Calculated properties

In5Au3La2 (132) surface [Cmc21] by DFT-r2SCAN → adsorption energy of intact NH3 (r²SCAN) -1.04 eV
Ga3Cu2Lu2 (010) surface [Cmmm] by DFT-r2SCAN → adsorption energy of intact NH3 (r²SCAN) -1.07 eV